ScTaN2 (space group P4/mmm); r2SCAN meta-GGA; magnetization M 0.00 μB/atom
Zn2OS (space group I-42d); r²SCANh; magnetization M 0.00 μB/atom